First-principles data

Q: What does PBEsol give for wurtzite GaN with In on 8.33% of the cation sites ((0001) film at +2% biaxial strain, one quasi-random Ga44In4N48 cell, single domain) (remark: not checked against measurements)?
A: The elastic constant C11 is 296 GPa, the elastic constant C12 is 97 GPa, the elastic constant C13 is 85 GPa, the elastic constant C33 is 324 GPa and the elastic constant C44 is 89 GPa.

Q: What does r²SCAN+rVV10 give for wurtzite-structure Al0.75Sc0.25N with 6.25% cation-site occupancy by zirconium and 2.08% charge-compensating metal-site vacancies ((0001) film, -3% biaxial strain, one Al32Sc12Zr3N48 SQS, single-domain) (remark: not checked against measurements)?
A: The elastic constant C11 is 326 GPa, the elastic constant C12 is 178 GPa, the elastic constant C13 is 134 GPa, the elastic constant C33 is 269 GPa and the elastic constant C44 is 83 GPa.

Task: estimate the HSE06 result for Mg/Ta co-substituted Pca2₁ ZrO2 (Mg on 3.12% of cation sites, Ta on 6.25% of cation sites) (fully relaxed (zero stress), one Zr29Ta2MgO64 SQS realization, single ferroelectric domain, Voigt axes 1 ∥ long lattice vector and 3 ∥ P counted from fluorite) (remark: not checked against measurements).
Answer: elastic constant C11 333 GPa, elastic constant C22 396 GPa, elastic constant C33 391 GPa, elastic constant C23 126 GPa, elastic constant C13 91 GPa and elastic constant C12 126 GPa

Q: What does r2SCAN give for Pca2_1 HfO2:(Y,Si) with 12.5% Y and 6.25% Si on the cation sublattice and 3.12% charge-compensating V_O on the O sublattice (fully relaxed (zero stress), one Hf26Y4Si2O62 SQS realization, single ferroelectric domain, Voigt axes 1 ∥ long lattice vector and 3 ∥ P counted from fluorite) (remark: not checked against measurements; the polar phase is strongly distorted)?
A: The elastic constant C11 is 202 GPa, the elastic constant C22 is 331 GPa, the elastic constant C33 is 306 GPa, the elastic constant C23 is 86 GPa, the elastic constant C13 is 51 GPa and the elastic constant C12 is 69 GPa.

Q: What does HSE06 give for wurtzite-type Ga0.75Sc0.25N with gadolinium substituted on 2.08% of the cation sites (zero pressure, one Ga35Sc12GdN48 SQS, single-domain state) (remark: not checked against measurements)?
A: The elastic constant C11 is 298 GPa, the elastic constant C12 is 137 GPa, the elastic constant C13 is 118 GPa, the elastic constant C33 is 263 GPa and the elastic constant C44 is 82 GPa.

Task: estimate the PBEsol result for La/Ta co-substituted Pca2₁ ZrO2 (La on 6.25% of cation sites, Ta on 6.25% of cation sites) ((001) film with ε_xx = ε_yy = -2% in the film plane, one quasirandom Zr28La2Ta2O64 supercell, monodomain, index 1 for the long axis, index 3 for the polarization direction relative to fluorite) (remark: not checked against measurements).
Answer: elastic constant C11 403 GPa, elastic constant C22 377 GPa, elastic constant C33 380 GPa, elastic constant C23 149 GPa, elastic constant C13 139 GPa and elastic constant C12 186 GPa

Q: What does PBEsol give for boron-doped wurtzite AlN, 16.7% of cation sites, column-ordered along the c direction (Al40B8N48 supercell, zero stress, monodomain) (remark: not checked against measurements)?
A: The elastic constant C11 is 415 GPa, the elastic constant C12 is 148 GPa, the elastic constant C13 is 121 GPa, the elastic constant C33 is 363 GPa and the elastic constant C44 is 128 GPa.

Q: What does r2SCAN give for polar orthorhombic (Pca21) ZrO2 with Ga on 6.25% of the cation sites and F on 3.12% of the anion sites (fully relaxed (zero stress), one Zr30Ga2O62F2 SQS realization, single ferroelectric domain, Voigt axes 1 ∥ long lattice vector and 3 ∥ P counted from fluorite) (remark: not checked against measurements)?
A: The elastic constant C11 is 302 GPa, the elastic constant C22 is 370 GPa, the elastic constant C33 is 382 GPa, the elastic constant C23 is 126 GPa, the elastic constant C13 is 91 GPa and the elastic constant C12 is 111 GPa.

Q: What does r²SCAN+rVV10 give for (Zn, Si)-codoped w-AlN with Zn on 25% and Si on 25% of cation sites (zero pressure, one Al24Zn12Si12N48 SQS, single-domain state) (remark: not checked against measurements)?
A: The elastic constant C11 is 377 GPa, the elastic constant C12 is 136 GPa, the elastic constant C13 is 108 GPa, the elastic constant C33 is 398 GPa and the elastic constant C44 is 107 GPa.

Q: What does r²SCAN+rVV10 give for wurtzite-type GaN with lutetium substituted on 33.3% of the cation sites ((0001) film, -2% biaxial strain, one Ga32Lu16N48 SQS, single-domain) (remark: not checked against measurements)?
A: The elastic constant C11 is 274 GPa, the elastic constant C12 is 147 GPa, the elastic constant C13 is 128 GPa, the elastic constant C33 is 264 GPa and the elastic constant C44 is 58 GPa.

Q: What does r2SCAN give for (Li, Zr)-codoped w-GaN with Li on 12.5% and Zr on 25% of cation sites (zero pressure, one Ga30Zr12Li6N48 SQS, single-domain state) (remark: not checked against measurements)?
A: The elastic constant C11 is 248 GPa, the elastic constant C12 is 117 GPa, the elastic constant C13 is 103 GPa, the elastic constant C33 is 166 GPa and the elastic constant C44 is 73 GPa.

Task: estimate the LDA result for (Sr, Ti)-codoped w-GaN with Sr on 4.17% and Ti on 4.17% of cation sites (zero pressure, one Ga44Sr2Ti2N48 SQS, single-domain state) (remark: not checked against measurements).
Answer: elastic constant C11 328 GPa, elastic constant C12 137 GPa, elastic constant C13 108 GPa, elastic constant C33 353 GPa and elastic constant C44 85 GPa

Task: estimate the r2SCAN result for wurtzite Al0.75Sc0.25N with In on 16.7% of the cation sites (stress-free, one quasi-random Al28Sc12In8N48 cell, single domain) (remark: not checked against measurements).
Answer: elastic constant C11 298 GPa, elastic constant C12 136 GPa, elastic constant C13 121 GPa, elastic constant C33 247 GPa and elastic constant C44 89 GPa

Task: estimate the LDA result for polar orthorhombic (Pca21) Hf0.5Zr0.5O2 with Al on 6.25% of the cation sites, Ce on 3.12% of the cation sites and compensating vacancies on 1.56% of the O sites (stress-free, one quasi-random Zr15Hf14Al2CeO63 cell, single domain, axis 1 the long one and 3 along the polarization as counted from fluorite) (remark: not checked against measurements).
Answer: elastic constant C11 365 GPa, elastic constant C22 383 GPa, elastic constant C33 365 GPa, elastic constant C23 130 GPa, elastic constant C13 126 GPa and elastic constant C12 155 GPa

Task: estimate the r²SCAN+rVV10 result for vacancy-compensated Ca-doped Pca2₁ Hf0.5Zr0.5O2, Ca on 3.12% of cation sites and vacancies on 1.56% of O sites ((001) film with ε_xx = ε_yy = -1% in the film plane, one quasirandom Zr16Hf15CaO63 supercell, monodomain, index 1 for the long axis, index 3 for the polarization direction relative to fluorite) (remark: not checked against measurements).
Answer: elastic constant C11 412 GPa, elastic constant C22 393 GPa, elastic constant C33 401 GPa, elastic constant C23 138 GPa, elastic constant C13 132 GPa and elastic constant C12 176 GPa

Q: What does HSE06 give for (Li, Hf)-codoped w-AlN with Li on 2.08% and Hf on 4.17% of cation sites (zero pressure, one Al45Hf2LiN48 SQS, single-domain state) (remark: not checked against measurements)?
A: The elastic constant C11 is 380 GPa, the elastic constant C12 is 139 GPa, the elastic constant C13 is 114 GPa, the elastic constant C33 is 335 GPa and the elastic constant C44 is 116 GPa.